First-principles data

| compound | space group | experiment | method | result |
|---|---|---|---|---|
| 6H-GaP | P6_3mc, No. 186 | GaP (F-43m): density = 4.13 g/cm³ (theoretical density), cohesive energy = 3.56 eV per atom (bulk 3D crystal) | r²SCAN | density 4.13 g/cm³; energy above competing phases -456 meV/atom; cohesive energy 3.64 eV/atom |
| Be5Si3 | P3m1, No. 156 | - | PBEsol | volume 13.0 Å³ per atom |
| BiIn4Te3 | Pm-3m, No. 221 | - | r²SCAN+rVV10 | formation energy -0.31 eV per atom |
| Ag2HgSiSe3S | Cm, No. 8 | - | r²SCAN+rVV10 | calculated band gap 0.63 eV |